Simulation summary

1. cleavage of the CBr$_3$–Cl bond in gas-phase CClBr$_3$: PBE0-D3(BJ)//ωB97X-D3(BJ) (remark: not checked against measurements) energy required to break the bond at T = 0 K 2.80 eV
2. the reaction CH4* → CH3* + H* on Mo(111): harmonic transition-state theory on r2SCAN+rVV10//rev-vdW-DF2 (remark: the same calculation in rev-vdW-DF2 missed its lab check on barriers) 200 °C forward rate constant, log10(k/s⁻¹) 5.9, 300 °C forward rate constant, log10(k/s⁻¹) 6.8, 400 °C forward rate constant, log10(k/s⁻¹) 7.5, log10 k$_b$ (s⁻¹ per site, unit coverages) at 300 °C 3.5, log10 of the reaction probability per incident gas molecule at 300 °C -3.9
3. a single Co adatom on bare TiN(111), ending in Ti: transition-state theory on RPBE with rev-vdW-DF2's prefactor (remark: the same calculation in r2SCAN+rVV10 missed its lab check on barriers; functionals disagree on its spin; the slab's magnetism may be an artefact; only a scale, as the barrier is under 3 kT) site-to-site jump frequency per path along the easiest direction at 250 °C 1.1e+11 s⁻¹, site-to-site jump frequency per path along the easiest direction at 400 °C 2.1e+11 s⁻¹
4. gaseous MoH5, name: molybdenum pentahydride: binary-encounter-Bethe (BEB) theory on Hartree-Fock orbitals with an ωB97M-V threshold (remark: not checked against measurements; Hartree-Fock's electronic state may differ from DFT's) total electron ionization cross section at 10 eV 0.0874 Å², total electron ionization cross section at 12 eV 0.276 Å², total electron ionization cross section at 15 eV 1.39 Å², total electron ionization cross section at 20 eV 3.45 Å², total electron ionization cross section at 30 eV 5.86 Å², total electron ionization cross section at 50 eV 7.36 Å²